Computed values

Crystal; Space group; Case; Functional; Remark; Result
niobium(II) sulfide; #164; point defect I(S), 1 in every 18 substituted; HSE06; -; density of states within about 0.4 eV of the Fermi energy 0.496 states/eV per atom
TiAu2Sn; P4/mmm; -; r2SCAN; -; "lattice parameter a 4.145 Å; c-axis lattice parameter 4.246 Å"
CoNiAs; #62; neutral point defect As(Co), 24-atom supercell; PBEsol; -; density of states within about 0.4 eV of the Fermi energy 0.685 states/eV per atom
La10In3Sb3; #189; neutral point defect Sb(i), vs. pure elements, 32 atoms/cell; PET-OMat-S (machine-learned potential); -; E_form -2.00 eV
Pd6Cu2B; #225; point defect Li(Pd), 1 in every 24 substituted; HSE06; doubtful; energy of substitution -0.31 eV
PtPdNi2(11-20); #166; 5.3 Å slab; PBEsol; -; magnetic moment 0.58 μ_B/atom
Ti3As; #82; -; r²SCAN+rVV10; -; density of states within about 0.4 eV of the Fermi energy 0.785 states/eV per atom
Sr3CaPt2Pd; R3m; -; PET-OMat-S (machine-learned potential); -; "G_VRH 18.43 GPa; Hill Young's modulus EH 48.20 GPa; highest Γ-point phonon frequency of the simulation cell 173.8 cm^-1; mixing energy relative to Ca4Pt2Pd and Sr4Pt2Pd in the R-3m structure 15.24 meV/atom; Poisson's ratio νH in the Hill approximation 0.307; aggregate compressional wave velocity VP 3.127 km/s"
HgZn2SSe2; #119; -; Stillinger-Weber (force field); -; wavenumber of the lowest-lying optical phonon at the Brillouin zone centre (negative if imaginary) 74.07 cm^-1
ZnSnSi2O7; #15; point defect Ga(Zn), 1 in every 4 substituted; r²SCAN+rVV10; -; "total spin magnetic moment of the cell 1 μB; maximum site-projected spin moment 0.217 μB"
Ba2SrS3(10-10); #164; 15.2 Å slab; HSEsol; -; computed energy gap 2.17 eV
InGaS2Se; #36; -; PET-OMAD-S+D3(BJ) (machine-learned potential); -; wavenumber of the lowest-lying optical phonon at the Brillouin zone centre (negative if imaginary) 39.56 cm^-1
Co2Ag; P-3m1; (10-11) surface, 4.5 Å film; r2SCAN; -; work function 4.50 eV
SrNiSi3; #107; -; optB88-vdW; -; density of states within about 0.4 eV of the Fermi energy 0.330 states/eV per atom
ScHf3Ir12; P4/mmm; neutral Hf vacancy (site 2 of 2), 32-atom cell; r2SCAN; -; "mean radial shift ⟨Δr⟩ of the defect's first neighbours (negative if inward) -0.107 Å; maximum host-atom displacement 0.177 Å"
RhPtPd2Ga2(110); #26; 10.8 Å slab; HSE06; -; density of states within about 0.2 eV of the Fermi energy 0.363 states/eV per atom